DFT results

[LAK with a full core hole on r²SCAN geometries] low-density amorphous InGaZnO₄ (5.24 g/cm³), O atom (neighbours Ga at 1.88 Å (which has 4 O), Ga at 1.92 Å (5 O), In at 2.11 Å (4 O); 3.41 Å from the defect) at an O vacancy (charge 0; the missing O was bonded to 2 In and 2 Zn; nearest metals In at 1.8 Å, In at 2.2 Å, Zn at 2.5 Å and Zn at 2.6 Å), 1 eV broadening, energies calibrated against the measured ZnO peak (remark: such values missed their lab check; a learned potential made the glass): peak energy of the O K-edge absorption (5th of 5 peaks) = 547.3 eV